Calculated properties

[HSE06-D3(BJ)//r²SCAN+rVV10] (101)-oriented α-cristobalite SiO2 with 4.9 single surface silanol groups per square nanometer, etch step (*O)3SiF + HF(g) + H2O(g) → (*O)2SiF2 + *OH + H2O(g) (HF breaking the Si-O back bond, with H2O as the proton's relay; biaxially strained by +2%), 1.70 nm² cell: computed band gap of the thin slab before the reaction step, including surface states = 7.63 eV, highest occupied level of the slab relative to the vacuum level before reaction = -9.05 eV, energy of the lowest unoccupied state of the initial slab, referenced to vacuum = -1.42 eV, computed transition-state bandgap of the thin slab with surface states = 7.04 eV, computed E_g (thin slab with surface states, after the step, any gaseous product desorbed) = 7.58 eV, E_HOMO − E_vac of the slab (after the step, any gaseous product desorbed) = -8.96 eV
[r²SCAN+rVV10] NH2/NH-terminated a-Si3N4 (4.3 NH2 nm⁻², 4.3 NH nm⁻²), etch step (*N)2Si(OH)2 + H2O(g) → (*N)Si(OH)3 + *NH (H2O breaking the Si-N back bond, with a neighbouring group of the surface as the proton's relay; once the site has reacted with 1 H2O), at the Si that starts bonded to O at 1.65, O at 1.66, N at 1.74 and N at 1.74 Å, whose 1.74 Å bond breaks, 1.16 nm² cell (remark: one patch of a glass that a learned potential made; one site of one small amorphous model; the surface is metastable, as it has a lower form): computed band gap of the thin slab before the reaction step, including surface states = 3.73 eV